Computed values

| formula | symmetry | method | result |
|---|---|---|---|
| Ti-Pd compound TiPd | P4/mmm | r2SCAN meta-GGA | cell length a 2.815 Å; lattice constant c 3.860 Å; crystal density 8.373 g/cm3; average nearest-neighbour interatomic distance 2.773 Å; smallest interatomic separation 2.773 Å |
| Al3Te4 | C2/m | rev-vdW-DF2 | cell length a 7.011 Å; b-axis lattice constant 4.047 Å; lattice constant c 13.53 Å; crystal density 5.194 g/cm3; average nearest-neighbour interatomic distance 2.767 Å; average bond length from Te to its 3 closest atoms 2.779 Å |